First-principles data

Task: estimate the GGA-PBEsol result for a Br6 K2 Os1(110) slab (space group C2/m) (5.9 Å film).
Answer: DOS within ~0.2 eV of EF 0.638 states/eV per atom, spin polarisation near the Fermi level -99.90 % and largest on-site spin moment 1.276 μ_B

Q: What does MS-PBEl give for neutral He_i in H6 Lu1 Na1 Ru1 (space group F-43m) (36-atom cell)?
A: The calculated largest energy gap near the Fermi level is 3.037 eV and the calculated energy gap between occupied and unoccupied states is 3.037 eV.

Q: What does optB86b-vdW give for a neutral Ca vacancy (site 3 of 4) in Ca7Sn2GeN2 (space group Cmmm) (24-atom cell)?
A: The DOS within ~0.4 eV of EF is 0.428 states/eV per atom.

Q: What does GGA-PBEsol give for an Ag4 Ba3 Sn2(110) slab (space group C2/m) (8.9 Å film)?
A: The DOS within ~0.2 eV of EF is 0.834 states/eV per atom.